Q: What does HSE12s give for Li substituting for Zn (next to 2 Au, 6 Mg and 2 Zn) in Mg3Au2Zn4 in C2/m (1 in 16)?
A: The density of states within about 0.4 eV of the Fermi level is 0.265 states/eV per atom.